DFT results

Task: estimate the r2SCAN+U result for the (1-10) triclinic Mg2Fe2Ti2VO4(PO4)5 surface (P1, No. 1).
Answer: surface energy 0.8 J/m²

Task: estimate the r²SCAN result for the (-111) triclinic Cd15Be8RuO24 surface (P1, No. 1) (remark: may be polar).
Answer: surface energy 0.9 J/m²

Task: estimate the r²SCAN result for the (310) orthorhombic Sr2PdAl2 surface (Immm, No. 71).
Answer: surface energy 0.7 J/m²

Task: estimate the r²SCAN result for the (211) cubic Co2TiSi surface (Fm-3m, No. 225).
Answer: surface energy 2.8 J/m²

Q: What does r2SCAN+rVV10 give for the (0001) rhombohedral RbYO2 surface (R-3m, No. 166)?
A: The surface energy is 0.8 J/m².

Q: What does r²SCAN give for the (100) orthorhombic perovskite neodymium indate surface?
A: The surface energy is 1.3 J/m².

Q: What does RPBE give for the (001) α-molybdenum digermanide surface?
A: The surface energy is 1.4 J/m².

Q: What does r2SCAN+rVV10 give for the (10-12) surface of Sc4Bi3Te (P63/mmc)?
A: The surface energy is 1.0 J/m².

Task: estimate the r²SCAN result for the (103) tetragonal CaNi2Si2 surface (I4/mmm, No. 139) (without spin polarization).
Answer: surface energy 1.3 J/m²

Q: What does r²SCAN give for the (110) tetragonal Ti4MoTe4 surface (I4/m, No. 87)?
A: The surface energy is 0.2 J/m².

Task: estimate the r²SCAN result for the (11-21) β-molybdenum disilicide surface.
Answer: surface energy 2.1 J/m²

Task: estimate the r²SCAN result for the (01-2) triclinic HoGa31O48 surface (P1, No. 1).
Answer: surface energy 1.3 J/m²

Q: What does r2SCAN+rVV10 give for the (210) surface of TaTe4 (P4/mcc)?
A: The surface energy is 0.3 J/m².

Q: What does r²SCAN give for the (10-17) rhombohedral KYTe2 surface (R-3m, No. 166)?
A: The surface energy is 0.3 J/m².

Task: estimate the r²SCAN result for the (110) surface of PdIn3 (Cmcm).
Answer: surface energy 0.6 J/m²

Q: What does r²SCAN give for the (101) orthorhombic HfZrCuSi4 surface (Cmcm, No. 63)?
A: The surface energy is 1.9 J/m².

Task: estimate the r2SCAN+rVV10 result for the (40-1) surface of Bi3InTe6 (Cm).
Answer: surface energy 0.4 J/m²

Q: What does r²SCAN give for the (01-11) trigonal ordered Hf0.25Zr0.75N surface (P-3m1, No. 164)?
A: The surface energy is 2.2 J/m².

Task: estimate the r²SCAN result for the (211) cubic Y3AlN surface (Pm-3m, No. 221).
Answer: surface energy 1.5 J/m²

Q: What does r²SCAN give for the (121) tetragonal AgCuHgSnTe4 surface (I-4, No. 82)?
A: The surface energy is 0.3 J/m².

Task: estimate the LDA result for the (10-11) hexagonal CaGa5 surface (P6/mmm, No. 191).
Answer: surface energy 0.6 J/m²

Task: estimate the r2SCAN+rVV10 result for the (110) cubic YbPd3B surface (Pm-3m, No. 221).
Answer: surface energy 1.6 J/m²

Task: estimate the r²SCAN result for the (10-11) surface of Cu3ScSe3 (R-3).
Answer: surface energy 0.4 J/m²

Task: estimate the r²SCAN result for the (110) orthorhombic Ti2AlGe3 surface (Amm2, No. 38).
Answer: surface energy 1.4 J/m²

Task: estimate the r2SCAN+rVV10 result for the (210) orthorhombic ErAsTe surface (Pnma, No. 62).
Answer: surface energy 1.0 J/m²

Task: estimate the r²SCAN result for the (112) surface of RaCrO4 (I41/a) (no spin).
Answer: surface energy 0.4 J/m²

Q: What does r²SCAN give for the (010) orthorhombic Nb3SnC surface (Cmcm, No. 63)?
A: The surface energy is 1.8 J/m².

Q: What does r²SCAN give for the (210) orthorhombic BaAg2Te2 surface (Pnma, No. 62)?
A: The surface energy is 0.4 J/m².

Task: estimate the r2SCAN+U result for the (301) orthorhombic SrMn2F6 surface (Pnma, No. 62).
Answer: surface energy 0.6 J/m²

Task: estimate the r²SCAN result for the (001) surface of KN3O4 (P21/c).
Answer: surface energy 0.1 J/m²

Q: What does r²SCAN give for the (010) monoclinic Bi8CoIn3Nb4O28 surface (P2, No. 3) (without spin polarization) (remark: may be polar)?
A: The surface energy is 1.1 J/m².

Task: estimate the r2SCAN+rVV10 result for the (043) monoclinic ordered In0.9375Al0.0625Sb surface (Cm, No. 8).
Answer: surface energy 0.5 J/m²